Calculated properties

InGaZnO<sub>4</sub> in a low-density amorphous state at 5.53 g/cm³, Zn atom (bonded to 4 O at 1.93 to 2.11 Å), melt-quench model no. 6, without defects / LAK on r²SCAN geometries (remark: such values missed their lab check; a learned potential made the glass) / ⁶⁷Zn quadrupolar coupling constant C_Q 26.1 MHz